Calculations on glassy Ga–Si–Te–Se (19 at.% Ga, 11 at.% Si, 51 at.% Te and 19 at.% Se) with r2SCAN with HSE06's shift (remark: a learned potential made the glass; this method failed a lab check: Tauc gap, between like materials) yield a calculated E_Tauc of 0.987 eV.

Calculations on glassy TaTiOx (Ta:Ti = 53:47) with r2SCAN with HSE06's shift (remark: a learned potential made the glass) yield a calculated E_Tauc of 4.266 eV and a n (λ = 633 nm) of 2.223.

With r2SCAN with HSE06's shift, we obtain for glassy ZrLuLaHfOx (Zr:Lu:La:Hf = 64:18:13:5) (remark: a learned potential made the glass) a calculated E_Tauc of 5.188 eV and a n (λ = 633 nm) of 2.115.

With r2SCAN with HSE06's shift, we obtain for glassy Ge–Sb–S (21 at.% Ge, 29 at.% Sb and 50 at.% S) (remark: a learned potential made the glass; this method failed a lab check: Tauc gap, between like materials) a calculated E_Tauc of 1.190 eV.

Calculations on glassy AlNbOx (Al:Nb = 56:44) with r2SCAN with HSE06's shift (remark: a learned potential made the glass) yield a calculated E_Tauc of 4.495 eV and a n (λ = 633 nm) of 1.938.

Calculations on amorphous Sb25Ge19In11Se45 with r2SCAN with HSE06's shift (remark: a learned potential made the glass; this method failed a lab check: Tauc gap, between like materials) yield a calculated E_Tauc of 0.689 eV.

With r2SCAN with HSE06's shift, we obtain for glassy Si–As–Sb–Te (18 at.% Si, 27 at.% As, 23 at.% Sb and 32 at.% Te) (remark: a learned potential made the glass; this method failed a lab check: Tauc gap, between like materials) a calculated E_Tauc of 0.699 eV.

Calculations on glassy TaHfAlTiOx (Ta:Hf:Al:Ti = 56:23:15:6) with r2SCAN with HSE06's shift (remark: a learned potential made the glass) yield a calculated E_Tauc of 4.680 eV and a n (λ = 633 nm) of 2.037.

Calculations on glassy TiAlHfOx (Ti:Al:Hf = 37:35:28) with r2SCAN with HSE06's shift (remark: a learned potential made the glass) yield a calculated E_Tauc of 4.245 eV and a n (λ = 633 nm) of 2.079.

Calculations on glassy SiMgAlOx (Si:Mg:Al = 73:21:6) with r2SCAN with HSE06's shift (remark: a learned potential made the glass) yield a calculated E_Tauc of 6.502 eV and a n (λ = 633 nm) of 1.533.

With r2SCAN with HSE06's shift, we obtain for glassy Si-Al-O-N (cation ratio Si:Al = 82:18, N/(N+O) = 0.68) (remark: a learned potential made the glass) a calculated E_Tauc of 4.918 eV and a n (λ = 633 nm) of 1.892.

With r2SCAN with HSE06's shift, we obtain for glassy TaAlNbOx (Ta:Al:Nb = 53:31:16) (remark: a learned potential made the glass) a calculated E_Tauc of 4.495 eV and a n (λ = 633 nm) of 2.001.

With r2SCAN with HSE06's shift, we obtain for glassy Ge–Te–S (36 at.% Ge, 39 at.% Te and 25 at.% S) (remark: a learned potential made the glass; this method failed a lab check: Tauc gap, between like materials) a calculated E_Tauc of 0.716 eV.

Calculations on glassy Sb–Te–Se (32 at.% Sb, 62 at.% Te and 6 at.% Se) with r2SCAN with HSE06's shift (remark: a learned potential made the glass; this method failed a lab check: Tauc gap, between like materials) yield a calculated E_Tauc of 0.680 eV.

Calculations on amorphous Si55Al45 oxynitride with 38% N with r2SCAN with HSE06's shift (remark: a learned potential made the glass) yield a calculated E_Tauc of 5.319 eV and a n (λ = 633 nm) of 1.779.

With r2SCAN with HSE06's shift, we obtain for amorphous Hf88Ti12 oxide (remark: a learned potential made the glass) a calculated E_Tauc of 4.253 eV and a n (λ = 633 nm) of 2.153.